DFT results

- 2-atom Ni nanocluster on a single-layer 1T-PtSe₂ nanosheet, lowest flat-lying form: r²SCAN+rVV10 minimum intra-cluster Ni-Ni bond length 2.53 Å, nearest-neighbour distance to surface Se 2.17 Å, Bader charge transfer from the cluster to the support (positive when the cluster loses electrons) 0.52 e, Σm_Hirshfeld over the cluster atoms (spin only) 0.0 μB, metal–support adhesion energy of the whole cluster, with the free cluster held in its adsorbed shape (positive if bound) 3.79 eV